{"compound": "CuNiRuTa", "space_group": "Pmmm", "method": "HSE12", "calculated band-gap energy [eV]": 0.0}
{"compound": "HgCd3Se4", "space_group": "P-43m", "method": "DFT-PBEsol", "remark": "doubtful: the gap is so narrow that the bands may be crossed or inverted", "calculated band-gap energy [eV]": 0.1}